amorphous InGaZnO4, O atom (bonded to 2 In, 1 Ga and 1 Zn; 2.71 Å from the defect) at an O vacancy holding one H (charge -1; as H on metal; the missing O was bonded to 1 In, 1 Ga and 1 Zn; nearest metals Zn at 2.0 Å, In at 2.1 Å, Ga at 2.2 Å, Ga at 2.6 Å and Ga at 2.9 Å) / LAK on r²SCAN geometries (remark: such values missed their lab check; a learned potential made the glass; it may ionize in a larger cell; metals trap two of the electrons, and in HSE06 such forms are almost never as stable as charge +1) / oxygen-17 quadrupolar coupling C_Q: -1.61 MHz